## Al (Fm-3m), interstitial F at the 1/2⟨110⟩ edge dislocation, Burgers vector 1/2⟨110⟩, line along ⟨112⟩, glide plane (111), one defect per 9.8 Å of line
PBEsol results
nearest-neighbor distance of F in the bulk: 2.02 Å
q_Löwdin(F), bulk: -0.38 e

## gallium nitride (GaN) (P6_3mc), interstitial F at the core of the pure screw threading dislocation with b = [0001], Burgers vector [0001], line along [0001], lowest core structure found, one defect per 10.4 Å of line
r2SCAN results
nearest-neighbor distance of F at the dislocation core, charge state +1: 1.82 Å
Löwdin charge on F at the dislocation core in charge state +1: -0.40 e
core-centre distance of the minimum-energy site, charge +1: 0.6 Å
excess Voronoi cell volume in the defect-free core at its preferred segregation site (charge state +1): 1.4 %

## ruthenium (Ru) (P6_3/mmc), F interstitial at the 1/3⟨11-20⟩(0001) edge dislocation, Burgers vector 1/3⟨11-20⟩, line along ⟨1-100⟩, glide plane (0001), one defect per 9.3 Å of line
PBEsol results
distance between F and its closest neighboring atom at the core: 2.11 Å
net charge of F at the dislocation core from Löwdin population analysis: -0.46 e
separation between the most favourable binding site and the centre of the dislocation core: 1.8 Å
excess Voronoi volume of the lowest-energy site, evaluated in the undecorated dislocation core: 5.2 %